DFT results

| formula | symmetry | case | functional | result |
|---|---|---|---|---|
| NbNaTe2 | P6_3/mmc, no. 194 | temperature: 300, doping: 20 | DFT-r2SCAN | Fermi surface complexity factor at room temperature for an electron concentration of 10²⁰ cm⁻³ 6.0; ratio of the maximum n-type power factor along the best axis to the worst-axis power factor at the same carrier concentration and 300 K 1.8; complexity factor N_v*K* at a hole doping level of 10²⁰ cm⁻³ and T = 300 K 2.9; best-to-worst-axis S²σ ratio at room temperature, at the hole concentration that maximizes the best-axis S²σ 2.9 |
| Al4HfC4 | P6_3mc, no. 186 | temperature: 300, doping: 20 | DFT-r2SCAN | Fermi surface complexity factor at room temperature for an electron concentration of 10²⁰ cm⁻³ 10.1; ratio of the maximum n-type power factor along the best axis to the worst-axis power factor at the same carrier concentration and 300 K 1000; complexity factor N_v*K* at a hole doping level of 10²⁰ cm⁻³ and T = 300 K 1.8; best-to-worst-axis S²σ ratio at room temperature, at the hole concentration that maximizes the best-axis S²σ 3.1; two-signed thermopower at room temperature 336 μV K⁻¹ |